Calculated properties

LaZnSi (space group P6_3/mmc) by MACE-MPA-0 (machine-learned potential) → K0 68 GPa
CdInAsS (space group R3m) by r²SCAN → heat of formation -0.6 eV/atom
ordered CdS0.75Se0.25 (space group I4/mmm) by vdW-DF-C09 (remark: without LO-TO splitting) → highest Γ-point phonon frequency 255 1/cm
AuGaTe2 (space group I-42d) by PET-OMat-S (machine-learned potential) → K0 43 GPa
CsHSe (space group P21/m) by PET-OMAD-S (machine-learned potential) (remark: without LO-TO splitting) → highest Γ-point phonon frequency 2287 1/cm
Ag3BiTe4 (space group I4/mmm), on the lattice of In3BiTe4 by r2SCAN+SOC → computed VBM–CBM gap 0.0 eV
NaAg4Cl5 (space group I4/mmm) by GGA-PBEsol → computed VBM–CBM gap 1.0 eV
GaAl2B2N5 (space group Imm2) by BEEF-vdW → harmonic mean of the directional hole effective masses 0.979 m0
Ti5Mo3 (space group Im-3m) by MACE-MPA-0 (machine-learned potential) (remark: without LO-TO splitting) → highest Γ-point phonon frequency 218 1/cm
Li3TaS4 (space group P-43m) by GGA-PBEsol → low-frequency dielectric constant 4
NO2 (space group Im-3), at 2 GPa by rVV10 → lowest optical phonon frequency at Γ (imaginary shown as negative) 76.27 1/cm
Ga2AsBi (space group I-42d) by PET-MAD-S 1.6 (machine-learned potential) → elastic stiffness constant C44 41.66 GPa, VRH Poisson's ratio 0.237, longitudinal sound speed in the polycrystalline material 3.796 km s⁻¹, transverse wave speed cT in a polycrystalline solid 2.228 km s⁻¹, Debye temperature from elastic wave velocities 244.9 K